Calculated properties

Compound & Space group & Functional & Bulk modulus [GPa] \\
\hline
Co10SnB3 & Fm-3m & r2SCAN meta-GGA & 222 \\
Mn-Al compound MnAl$_{2}$ & I4/mmm & GGA-PBEsol & 147 \\
lead platinum oxide PbPt$_{2}$O$_{6}$ & P$\bar{3}$1m & r2SCAN meta-GGA & 113 \\
barium cobalt molybdenum oxide Ba$_{24}$CoMo$_{7}$O$_{48}$ & P$\bar{1}$ & r2SCAN meta-GGA & 94 \\
MgAg$_{2}$GeO$_{4}$ & Pc & r²SCAN+rVV10 & 98 \\
iridium selenide Ir$_{3}$Se$_{8}$ & R$\bar{3}$ & r2SCAN meta-GGA & 96 \\
orthorhombic KH$_{2}$AsO$_{4}$ & - & r²SCAN+rVV10 & 31 \\
yttrium bismuth telluride Y$_{3}$BiTe$_{2}$ & Immm & r2SCAN meta-GGA & 63 \\
Y2O2Te & I4/mmm & r2SCAN meta-GGA & 86 \\
CuAs$_{2}$O$_{6}$ & C2/m & r²SCAN+U & 163 \\
neodymium cobalt gallium hydride NdCoGaH & P4/nmm & r2SCAN meta-GGA & 80 \\
CdBiS$_{2}$Br & C2/m & r²SCAN+rVV10 & 46 \\
Sn5Se6 & R-3m & r²SCAN+rVV10 & 41 \\
Y-Pd-Sn compound Y$_{2}$Pd$_{6}$Sn & P$\bar{3}$m1 & r²SCAN+rVV10 & 134 \\
strontium indium oxide Sr$_{3}$In$_{2}$O$_{6}$ & I4/mmm & r2SCAN meta-GGA & 106 \\
thortveitite-type In$_{2}$Si$_{2}$O$_{7}$ & - & r²SCAN+rVV10 & 173 \\
MnPd3 & P4/mmm & r2SCAN meta-GGA & 162 \\
Ta-Nb-Pd compound TaNb$_{2}$Pd & Cmmm & r2SCAN meta-GGA & 194 \\
FeMg$_{7}$Li$_{8}$Rb$_{8}$O$_{16}$ & Cm & r2SCAN meta-GGA & 59 \\
Ca-Mg-Ga compound CaMg$_{4}$Ga$_{2}$ & P4$_{2}$/mnm & r2SCAN meta-GGA & 44 \\
tin fluoride Sn$_{3}$F$_{8}$ & P2$_{1}$/c & r²SCAN+rVV10 & 32 \\
Ti2NbTl & P4/mmm & r2SCAN meta-GGA & 118 \\
LaMnGe2 & Cmcm & r2SCAN meta-GGA & 73 \\
Ca-Y-Mg compound CaYMg$_{6}$ & P4/mmm & r2SCAN meta-GGA & 37 \\